1. a-Al2O3 slab with 7.2 surface OH per nm², reaction O-H* + AlMe2(OiPr) → O-AlMe(OiPr)* + CH4 (AlMe2(OiPr) = isopropoxodimethylaluminium) at a full inhibitor layer of (dimethylamino)trimethylsilane (bound by SiMe3(NMe2) + H* → SiC3H9* + C2H7N; 2.7 per nm²), 10 Pa gas pressure, 1.11 nm² cell: transition-state theory on r²SCAN+rVV10 (remark: not checked against measurements; one patch of a glass that a learned potential made; the slab has a lower form; with estimated vibrations) log10 A (s⁻¹), reaction from the adsorbed state, 250 °C 11.7, log10 of the forward rate constant from the adsorbed state (s⁻¹) at 250 °C -0.3
2. dried amorphous SiO2, with strained, exposed Si and 1.4 free OH per nm², bis(ethylcyclopentadienyl)ruthenium adsorbed on a full inhibitor layer of butanethiol (bound by BuSH → C4H9S* + H*; 0.7 per nm²), 1.45 nm² cell: ωB97M-V//r²SCAN+rVV10 (remark: not checked against measurements; one patch of a glass that a learned potential made; the slab has a lower form) ΔE_ads for the molecularly adsorbed state (negative = stable) -1.07 eV
3. Si0.5Ge0.5(100)-(2×1):H (1 H per dimer atom), reaction Ge-H* + Si3H8 → Ge-SiH2(SiH3)* + SiH4, 1.22 nm² supercell: r²SCAN+rVV10 (remark: one random arrangement of the alloy) H–Si separation at the saddle point for the bond that forms 1.62 Å, Si–Ge separation at the saddle point for the bond that forms 3.48 Å, d_TS(Ge–H) of the bond cleaved in the reaction 2.30 Å, interatomic Si–Si distance at the TS for a bond that breaks 2.75 Å, lower bound on the saddle-point imaginary frequency 448 cm⁻¹
4. bare Ru(0001), triethylaluminium adsorbed on a full inhibitor layer of butanethiol (bound by BuSH → C4H9S* + ½ H2; 5.7 per nm²), less one molecule per cell,, 1.57 nm² cell: r²SCAN+rVV10 minimum Al(molecule)–H(inhibitor) distance 2.32 Å, height of the precursor Al atom above the topmost heavy atom of the undisturbed layer 1.9 Å, adsorbate net charge from Bader analysis 0.01 e
5. Cu(111) (clean surface), reaction [C4H9S]* + Ru(dmpd)2 → dmpd* + [C4H9S]Ru(dmpd) (Ru(dmpd)2 = bis(2,4-dimethylpentadienyl)ruthenium) at a full inhibitor layer of butanethiol (bound by BuSH → C4H9S* + ½ H2; 6.1 per nm²), less one molecule per cell,, 1.48 nm² supercell: r²SCAN+rVV10 (remark: not checked against measurements; an inhibitor lifts off the surface, over an unknown barrier; from a constrained structure, not a true saddle) E_TS relative to the separated reactants 4.28 eV, transition-state energy relative to the adsorbed state 4.91 eV
6. hexagonal La2O3(0001) surface with a hydroxyl density of 10.0 OH/nm², reaction O-H* + MoCl5 → O-MoCl4* + HCl, 1.20 nm² supercell: r²SCAN+rVV10 (remark: the slab has a lower form; the surface has many forms, and lower ones may exist) Mo-O distance of the bond formed in the reaction, in the product geometry 1.68 Å
7. bare TiN(100) surface, dicarbonyl(cyclopentadienyl)(ethyl)ruthenium adsorbed on a full inhibitor layer of butanethiol (bound by BuSH → C4H9S* + ½ H2; 5.6 per nm²), 10 Pa gas pressure, 1.78 nm² cell: transition-state theory on optB88-vdW//r²SCAN+rVV10 (remark: not checked against measurements; its electronic state is in doubt; the reference layer relaxed to a lower form; with estimated vibrations) base-10 logarithm of the equilibrium fractional coverage of the intact adsorbate at 250 °C, without reactions -10.0
8. a-HfO2 slab with 6.7 surface OH per nm², reaction O-H* + Hf(NMe2)4 → O-Hf(NMe2)3* + HNMe2 (Hf(NMe2)4 = tetrakis(dimethylamido)hafnium) at a full inhibitor layer of benzoic acid (bound by PhCOOH + OH* → C7H5O2* + H2O; 5.0 per nm²), 10 Pa gas pressure, 1.19 nm² cell: transition-state theory on optB88-vdW//r²SCAN+rVV10 (remark: not checked against measurements; from a constrained structure, not a true saddle; one patch of a glass that a learned potential made; the final products' energy is unknown; with estimated vibrations) common logarithm of the net per-site reaction rate in s⁻¹ at 150 °C, competition from other reactions ignored -106.3, common logarithm of the net per-site reaction rate in s⁻¹ at 250 °C, competition from other reactions ignored -87.0, common logarithm of the net per-site reaction rate in s⁻¹ at 350 °C, competition from other reactions ignored -73.9
9. Co(0001) (clean surface), Co(CO)3(NO) adsorbed, 0.84 nm² supercell: transition-state theory on optB88-vdW//r²SCAN+rVV10 (remark: not checked against measurements) Arrhenius activation energy E_a,des for desorption of the intact molecule, T = 250 °C 2.50 eV, log10 of the rate coefficient for molecular desorption in s⁻¹ at 150 °C -11.2, log10 of the rate coefficient for molecular desorption in s⁻¹ at 250 °C -5.5, log10 of the rate coefficient for molecular desorption in s⁻¹ at 350 °C -1.6, log10 of the rate coefficient for molecular desorption in s⁻¹ at 450 °C 1.1
10. Ir(111) (clean surface), reaction MoO2Cl2 → MoO2Cl* + Cl* at a full inhibitor layer of butanethiol (bound by BuSH → C4H9S* + ½ H2; 5.7 per nm²), less one molecule per cell,, 1.59 nm² supercell: r²SCAN+rVV10 (remark: not checked against measurements; from a constrained structure, not a true saddle; the top may be a constrained point on the way into the layer) E_TS relative to the separated reactants -0.47 eV, inhibitor-induced shift in transition-state energy (inhibited minus uninhibited surface, each at its best site) 1.94 eV
11. model native oxide of Mo: a-MoO3, 4.1 OH nm⁻², tricarbonyl(trimethylenemethane)ruthenium adsorbed on a full inhibitor layer of ethanol (bound by EtOH + OH* → C2H5O* + H2O; 3.4 per nm²), less one molecule per cell,, 1.46 nm² supercell: transition-state theory on HSE06-D3(BJ)//r²SCAN+rVV10 (remark: not checked against measurements; one patch of a glass that a learned potential made; with estimated vibrations) Arrhenius activation energy E_a,des for desorption of the intact molecule, T = 250 °C 0.68 eV, log10 of the rate coefficient for molecular desorption in s⁻¹ at 150 °C 9.5, log10 of the rate coefficient for molecular desorption in s⁻¹ at 250 °C 11.0, log10 of the rate coefficient for molecular desorption in s⁻¹ at 350 °C 12.1
12. W(110) (clean surface), tetrakis(dimethylamido)hafnium adsorbed on a full inhibitor layer of butyltrihydroxysilane (bound by Si(nBu)(OH)3 → SiC4H11O3* + ½ H2; 5.4 per nm²), less one molecule per cell,, 1.48 nm² supercell: transition-state theory on optB88-vdW//r²SCAN+rVV10 (remark: not checked against measurements; the reference layer relaxed to a lower form; with estimated vibrations) log10 of the rate coefficient for molecular desorption in s⁻¹ at 150 °C 10.6, log10 of the rate coefficient for molecular desorption in s⁻¹ at 250 °C 12.2
13. hydroxylated monoclinic ZrO2(-111), with 4.5 bridging OH per nm², carrying the product of Ru(chd)(CO)3 → Ru(chd)(CO)2* + CO, reaction Ru(chd)(CO)2* + H2 → RuH(CO)2(chd·H)*, 1.33 nm² supercell: HSE06-D3(BJ)//r²SCAN+rVV10 (remark: not checked against measurements; other bonds change too; the adsorbed and transition states count from slightly different forms of the surface; the reference surface relaxed to a lower form; the saddle may be that of another motion) transition-state energy relative to the adsorbed state 0.88 eV
14. Cu2O(100) with 5.6 bridging OH per nm² (a model of copper's native oxide), HfCl4 adsorbed on a full inhibitor layer of acetylacetone (enol) (bound by Hacac + OH* → C5H7O2* + H2O; 2.8 per nm²), less one molecule per cell,, 1.43 nm² cell: transition-state theory on optB88-vdW//r²SCAN+rVV10 (remark: not checked against measurements; with estimated vibrations) Arrhenius activation energy E_a,des for desorption of the intact molecule, T = 250 °C 1.87 eV, log10 of the rate coefficient for molecular desorption in s⁻¹ at 150 °C -5.2, log10 of the rate coefficient for molecular desorption in s⁻¹ at 250 °C -0.9, log10 of the rate coefficient for molecular desorption in s⁻¹ at 350 °C 2.0
15. Pt(111) (clean surface), reaction Hf(NMe2)4 → C8H23HfN4* + H* (by C-H scission; Hf(NMe2)4 = tetrakis(dimethylamido)hafnium) at a full inhibitor layer of pyridine (bound by pyridine → C5H4N* + ½ H2; 4.2 per nm²), less one molecule per cell,, 10 Pa gas pressure, 1.67 nm² cell: transition-state theory on rev-vdW-DF2//r²SCAN+rVV10 (remark: not checked against measurements; with estimated vibrations) Arrhenius activation energy referenced to the adsorbed state at 250 °C 0.85 eV, log10 of the forward rate constant from the adsorbed state (s⁻¹) at 250 °C 1.1, log10(k_rev/s⁻¹) at 250 °C 5.8, decadic logarithm of the reaction probability per incident molecule at 250 °C -12.6
16. hydroxylated rutile SnO2(110), with 4.7 terminal OH and 4.7 bridging OH per nm², reaction O-H* + MoCl5 → O-MoCl4* + HCl at a full inhibitor layer of (dimethylamino)trimethylsilane (bound by SiMe3(NMe2) + H* → SiC3H9* + C2H7N; 2.3 per nm²), less one molecule per cell,, 10 Pa gas pressure, 1.29 nm² cell: transition-state theory on HSE06-D3(BJ)//r²SCAN+rVV10 (remark: not checked against measurements; sensitive to the slab's thickness; with estimated vibrations) common logarithm of the net per-site reaction rate in s⁻¹ at 250 °C, competition from other reactions ignored 4.1, common logarithm of the net per-site reaction rate in s⁻¹ at 400 °C, competition from other reactions ignored 4.1, common logarithm of the net per-site reaction rate in s⁻¹ at 550 °C, competition from other reactions ignored 3.8